Simulation summary

formula  symmetry  case  theory  remark  m_loc(Ta), q = -2, PAW-sphere projection [μ_B]
silicon carbodiimide nitride (Si₂CN₄)  Aea2  Ta substituting for Si  DFT (r2SCAN)  the spin is unsure  0.71